monoclinic ordered Hf₀.₅Zr₀.₅O₂ [P2₁/m], (010) surface plane, film 3.6 angstroms in thickness / DFT-PBEsol / avg. NN distance rNN 1.980 Å / extent of the slab's atomic coordinates along the surface normal 1.920 Å / minimum nearest-neighbour distance 1.977 Å
tetragonal YScN₂ [P4/mmm], (110) surface plane, film 16.5 angstroms in thickness / SevenNet-l3i5 (machine-learned potential) / γ_surf 0.84 J m⁻²
tetragonal FeRu₃Zn₂Ge₂ [I4mm] / DFT-PBE / mass density 9.628 g/cm³ / avg. NN distance rNN 2.565 Å / unit-cell edge length a 4.278 Å / cell parameter along the c axis 11.97 Å / mean bond length at the Ru site for 14-fold coordination 2.789 Å / mean bond length at the Fe site for 14-fold coordination 2.773 Å
NbP [P-6m2], (11-20) surface, 11.6 Å film / DFT-PBE / electronic density of states near the Fermi level (within about 0.2 eV) 0.539 states/eV per atom
tetragonal ZrTaC₂ [P4/mmm], neutral Zr vacancy, supercell of 32 atoms / DFT-PBE / mean outward relaxation of the nearest neighbours around the defect 0.028 Å / displacement d_max of the most displaced host atom 0.050 Å
trigonal Al₄PAs₂Sb [P3m1], neutral As vacancy (site 1 of 2), supercell of 32 atoms / DFT-r2SCAN (remark: doubtful) / total spin magnetic moment of the cell 0.335 Bohr magnetons / maximum spin magnetic moment on a single atom 0.019 Bohr magnetons
trigonal SrCdAlSi₂ [P3m1], (112̄0) surface plane, film 4.3 angstroms in thickness / DFT-PBE / γ_surf 0.71 J m⁻²
β-BaZn₂P₂, (100) surface plane, film 4.0 angstroms in thickness / PET-OMat-S (machine-learned potential) / γ_surf 0.53 J m⁻²
gamma-Ge3N4 [Fd-3m] / MS2 (remark: doubtful: it includes the strain energy of another functional's geometry) / enthalpy of formation -0.04 eV/atom; vs experiment: Ge3N4 (phase not stated): formation enthalpy = -15.7 kcal/mol (298 K)
trigonal ordered HfS₀.₅Se₁.₅ [P3m1], neutral Se antisite on the S site, referenced to the elemental phases, 24 atoms per supercell, biaxial ε∥ = -2% in (0001) / vdW-DF-cx / defect formation enthalpy ΔHf 0.78 eV
monoclinic TiMo₂S₄ [C2/m], (010) surface plane, film 4.7 angstroms in thickness / DFT (LDA) / electronic density of states near the Fermi level (within about 0.2 eV) 0.448 states/eV per atom
AlB2N2P [Imm2], (100) surface, 3.8 Å film / DFT-PBEsol (remark: doubtful) / WF 5.31 eV